Simulation summary

We ran HISS + transition-state theory with r²SCAN prefactors on an O vacancy in amorphous InGaZnO4 (cooled at 3 K/ps) (mean over sites) (remark: a learned potential made the glass; not checked against measurements) and found that its log10 of the lowest-barrier hop's rate per second (charge +2, the vacancy moves, at 100 °C) is 2.0, its log10 of the lowest-barrier hop's rate per second (charge +2, the vacancy moves, at 250 °C) is 5.2 and its log10 of the lowest-barrier hop's rate per second (charge +2, the vacancy moves, at 400 °C) is 6.9.
When H interstitial in an amorphous In-Sb mixed oxide (In:Sb = 5:1 by moles of metal) (mean across sites) is calculated with HISS + transition-state theory with r²SCAN prefactors (remark: a learned potential made the glass; not checked against measurements), the log10 of the lowest-barrier hop's rate per second (charge +1, the proton moves to another O, at 100 °C) is 4.0, the log10 of the lowest-barrier hop's rate per second (charge +1, the proton moves to another O, at 250 °C) is 6.5 and the log10 of the lowest-barrier hop's rate per second (charge +1, the proton moves to another O, at 400 °C) is 8.0.
We ran HSE06 (relaxed in HSE06) + transition-state theory with r²SCAN prefactors on two H trapped at one O vacancy in amorphous In–Ga–Zn–O with an In:Ga:Zn cation ratio of 2:1:1 (mean across sites) (remark: a learned potential made the glass; not checked against measurements; a larger cell would probably lower r2SCAN's barrier at some sites) and found that its log10 of the lowest-barrier hop's rate per second (charge 0, from two H on metals to H2, at 100 °C) is -4.6 and its log10 of the lowest-barrier hop's rate per second (charge 0, from two H on metals to H2, at 250 °C) is 0.7.